First-principles data

According to r2SCAN+rVV10, MnAs(10-10) (P6_3/mmc) on a SrTiO3(100) (Pm-3m) substrate, coincidence cell 2 (remark: this method failed a lab check: work of separation) has a work of separation (WoS) of 0.710 J m-2. At the r2SCAN+rVV10 level, CaS(100) (Fm-3m) on an AgLaOS(102) (P4/nmm) substrate shows a work of separation (WoS) of 1.09 J m-2, a smallest cross-interface atomic separation of 2.26 Å and a potential step due to the interface dipole of -0.433 eV. According to r2SCAN+rVV10, LiF(100) (Fm-3m) on a KLuS2(0001) (R-3m) substrate has a work of separation (WoS) of 0.181 J m-2, a smallest cross-interface atomic separation of 2.69 Å and a potential step due to the interface dipole of 0.0200 eV. At the r2SCAN+rVV10 with HSE06 band edges level, R-3c Ga2O3(01-12) on R-3c TeO3(01-12), fit 2 shows a band offset VBM(film) − VBM(substrate) of 0.856 eV and a band offset CBM(film) − CBM(substrate) of 2.34 eV. According to r2SCAN+rVV10 with HSE06 band edges, P42/nmc HfO2(001) on Pa-3 SrN2O6(100) has a band offset VBM(film) − VBM(substrate) of 0.240 eV and a band offset CBM(film) − CBM(substrate) of 0.763 eV. At the r2SCAN+rVV10 level, WNiP [P-62m, No. 189] (partner: Al(111)) shows a work of adhesion to Al(111) (r2SCAN+rVV10) of 2.89 J m-2 and a W_ad/W_coh with Al(111) (r²SCAN+rVV10) of 1.32. According to r2SCAN+rVV10 with HSE06 band edges, P42/mnm ZnF2(101) on C2/c SrGa4O7(100) has a band offset VBM(film) − VBM(substrate) of -1.43 eV and a band offset CBM(film) − CBM(substrate) of 0.353 eV. At the HSEsol level, Ca3CdZrTi3O12 [P2, No. 3] shows a calculated energy band gap of 3.80 eV. At the r2SCAN+rVV10 with HSE06 band edges level, Fd-3m PrPt2(111) on P-3m1 BaMg2Sb2(10-11), fit 2 (remark: this method failed a lab check: a barrier's change between two metals on one substrate; 4f levels left out) shows a Φ_Bn of 0.285 eV and a Φ_Bp of 0.881 eV. At the r2SCAN+rVV10 level, MgSc2S4(110) (Fd-3m) on a BeSe(110) (F-43m) substrate shows a work of separation (WoS) of 0.649 J m-2, a smallest cross-interface atomic separation of 2.09 Å and a potential step due to the interface dipole of -0.649 eV. At the r2SCAN+rVV10 level, Sb2Se3(100) (Pnma) on a Bi2S3(100) (Pnma) substrate, coincidence cell 2 shows a work of separation (WoS) of 0.231 J m-2, a smallest cross-interface atomic separation of 3.23 Å and a potential step due to the interface dipole of -0.103 eV. According to r2SCAN+rVV10 with HSE06 band edges, TiRu(110) (Pm-3m) deposited on BaSnO3(100) (Pm-3m) (remark: this method failed a lab check: a barrier's change between two metals on one substrate) has a Φ_Bn of -0.118 eV and a Φ_Bp of 2.70 eV.